* BN [F-43m], interstitial B, charge +2, spin 1/2, about C3v symmetry, nucleus: B with 4 N at 1.47 to 1.71 Å and 1 B at 1.72 Å, 1.72 Å from the atom with the most spin, mean of 3 alike: DD-PBE0 on HSE06 geometries (remark: this charge is never the stable one) ¹¹B Fermi contact term A_iso -5.98 MHz, b(¹¹B) (A∥ = a + 2b) 3.88 MHz, ¹¹B nuclear quadrupole coupling eQV_zz/h -2.57 MHz, ∫(ρ↑ − ρ↓) dV over the atom's Voronoi cell 0.022 electrons